interstitial H in amorphous InGaZnO4 (cooled at 270 K/ps) (mean over sites) was studied in HSE06 (relaxed in HSE06) (remark: a learned potential made the glass; not checked against measurements; only 14 of 32 sites gave a value; in r2SCAN it would probably ionise first at some sites; a larger cell would probably lower r2SCAN's barrier at some sites), where its lowest single-hop barrier (charge -1, from H on metal to a hydroxyl) equals 1.10 eV.
Within HSE06 hybrid DFT, hydrogen interstitial defect in a-Ga-Zn-O, Ga/Zn = 1/1 (mean over sites) (remark: a learned potential made the glass; not checked against measurements) is found to have a lowest single-hop barrier (charge +1, the proton moves to another O) of 0.74 eV.
interstitial molecular H2 in amorphous indium gallium oxide (In:Ga = 1:5) (mean over sites beside voids) was studied in HSE06 (relaxed in HSE06) (remark: a learned potential made the glass; not checked against measurements), where its lowest single-hop barrier (charge 0, H2 moves to another place) equals 0.96 eV and its lowest single-hop barrier (charge 0, from H2 to one H on metal and a hydroxyl) equals 0.85 eV.
Within DD-PBE0, oxygen vacancy in amorphous In–Ga–Zn–O (In:Ga:Zn = 3:2:1) (mean over sites) (remark: a learned potential made the glass; not checked against measurements) is found to have a lowest single-hop barrier (charge +2, the vacancy moves) of 0.64 eV.
Within HISS, one H atom captured in an O vacancy in a-InGaZnO_x (In:Ga:Zn = 1:3:2) (mean over sites) (remark: a learned potential made the glass; not checked against measurements) is found to have a lowest single-hop barrier (charge +1, from H on metal to a hydroxyl) of 1.49 eV and a lowest single-hop barrier (charge +1, H moves among the metals) of 1.87 eV.
Within HSE06 (relaxed in HSE06), interstitial hydrogen in amorphous indium gallium zinc oxide (In:Ga:Zn = 2:2:1) (mean over sites) (remark: a learned potential made the glass; not checked against measurements; only 11 of 32 sites gave a value; in r2SCAN it would probably ionise first at some sites; a larger cell would probably lower r2SCAN's barrier at most sites) is found to have a lowest single-hop barrier (charge -1, from H on metal to a hydroxyl) of 1.21 eV.
Within DD-PBE0, amorphous In2O3 with an O vacancy (mean over sites) (remark: a learned potential made the glass; not checked against measurements; only 4 of 28 sites gave a value; in r2SCAN it would probably ionise first at most sites; a larger cell would probably lower r2SCAN's barrier at most sites) is found to have a lowest single-hop barrier (charge 0, the vacancy moves) of 1.73 eV.
Within DD-PBE0, interstitial H in amorphous In-Zn oxide (In:Zn = 2:1) (mean over sites) (remark: a learned potential made the glass; not checked against measurements; in r2SCAN it would probably ionise first at some sites; a larger cell would probably lower r2SCAN's barrier at some sites) is found to have a lowest single-hop barrier (charge -1, H moves among the metals) of 0.98 eV.
an O vacancy holding two H in amorphous In-Ga oxide (In:Ga = 1:1) (mean over sites) was studied in DD-PBE0 (remark: a learned potential made the glass; not checked against measurements; a larger cell would probably lower r2SCAN's barrier at some sites), where its lowest single-hop barrier (charge 0, from two H on metals to H2) equals 1.54 eV.
Within HISS, an O vacancy holding one H in amorphous In-Zn oxide (In:Zn = 1:2) (mean over sites) (remark: a learned potential made the glass; not checked against measurements; in r2SCAN it would probably ionise first at some sites) is found to have a lowest single-hop barrier (charge +1, from H on metal to a hydroxyl) of 1.51 eV and a lowest single-hop barrier (charge +1, H moves among the metals) of 1.72 eV.
Within DD-PBE0, interstitial H in amorphous In-Zn oxide (In:Zn = 5:1) (mean over sites) (remark: a learned potential made the glass; not checked against measurements; in r2SCAN it would probably ionise first at some sites; a larger cell would probably lower r2SCAN's barrier at some sites) is found to have a lowest single-hop barrier (charge -1, H moves among the metals) of 0.83 eV.
an H-occupied O vacancy in amorphous In-Ga oxide with In:Ga = 2:1 (mean over sites) was studied in HSE06 (relaxed in HSE06) (remark: a learned potential made the glass; not checked against measurements; in r2SCAN it would probably ionise first at some sites), where its lowest single-hop barrier (charge +1, H moves among the metals) equals 1.72 eV and its lowest single-hop barrier (charge +1, from H on metal to a hydroxyl) equals 1.27 eV.
V_O defect in amorphous Ga-Zn oxide, Ga/Zn = 5/1 (mean over sites) was studied in DD-PBE0 (remark: a learned potential made the glass; not checked against measurements; only 4 of 32 sites gave a value; in r2SCAN it would probably ionise first at some sites), where its lowest single-hop barrier (charge 0, the O about it rearrange, while its electrons stay on the same two metals) equals 1.29 eV.
interstitial molecular H2 in amorphous gallium zinc oxide (Ga:Zn = 1:5) (mean over sites beside voids) was studied in DD-PBE0 (remark: a learned potential made the glass; not checked against measurements), where its lowest single-hop barrier (charge 0, from H2 to one H on metal and a hydroxyl) equals 0.55 eV and its lowest single-hop barrier (charge 0, H2 moves to another place) equals 0.81 eV.
Within HSE06 hybrid DFT, one H atom captured in an O vacancy in a-InGaZnO_x (In:Ga:Zn = 1:1:2) (mean over 4 sites with 2 In + 2 Zn around the site) (remark: a learned potential made the glass; not checked against measurements) is found to have a lowest single-hop barrier (charge +1, from H on metal to a hydroxyl) of 1.29 eV.
Within DD-PBE0, interstitial hydrogen in amorphous indium gallium zinc oxide (In:Ga:Zn = 3:1:1) (mean over sites) (remark: a learned potential made the glass; not checked against measurements; in r2SCAN it would probably ionise first at some sites) is found to have a lowest single-hop barrier (charge -1, H moves among the metals) of 0.76 eV.